Computed values

PbHfO3 (P4mm), on the lattice of PbTiO3
functional: PBEsol
remark: without LO-TO splitting
highest zone-center phonon frequency: 737 cm⁻¹

Pb2ZrTiO6 (Imm2)
functional: LDA (VWN)
calculated band gap: 2.38 eV

V4GaS8 (F-43m)
functional: LDA (VWN)
net magnetic moment: 0.00 μB per atom
measured: saturation moment per atom = 0.062 μB

γ-MoC (P-6m2)
functional: r²SCAN
volume: 10.4 Å³ per atom